{"compound": "HgLaNaF6", "space_group": "P3", "method": "DFT (r2SCAN)", "minimum Na–F interatomic distance [Å]": 2.29, "minimum Hg–F interatomic distance [Å]": 2.37, "minimum La–F interatomic distance [Å]": 2.41}
{"compound": "LaTeF", "space_group": "P4/nmm", "method": "DFT (r2SCAN)", "minimum La–F interatomic distance [Å]": 2.63, "minimum La–Te interatomic distance [Å]": 3.28}
{"compound": "ZnCu2Rb3F9", "space_group": "C2", "method": "r2SCAN+U", "minimum Cu–F interatomic distance [Å]": 1.89, "minimum Zn–F interatomic distance [Å]": 1.98, "minimum Rb–F interatomic distance [Å]": 2.82}
{"compound": "PtNi", "space_group": "C2/m", "method": "DFT (r2SCAN)", "closest Ni–Ni contact distance [Å]": 2.57, "minimum Ni–Pt interatomic distance [Å]": 2.58}
{"compound": "In5MgSc6", "space_group": "Immm", "method": "DFT (r2SCAN)", "minimum Sc–In interatomic distance [Å]": 2.99, "minimum Sc–Mg interatomic distance [Å]": 3.10}
{"compound": "MnAcCsSe3", "space_group": "Cmcm", "method": "r2SCAN+rVV10", "minimum Mn–Se interatomic distance [Å]": 2.50, "minimum Ac–Se interatomic distance [Å]": 3.10, "minimum Cs–Se interatomic distance [Å]": 3.68}
{"compound": "AuNi2", "space_group": "Fd-3m", "method": "DFT (r2SCAN)", "closest Ni–Ni contact distance [Å]": 2.38, "minimum Ni–Au interatomic distance [Å]": 2.79}
{"compound": "La2PS", "space_group": "R-3m", "method": "r2SCAN+rVV10", "minimum La–P interatomic distance [Å]": 2.96, "minimum La–S interatomic distance [Å]": 3.00}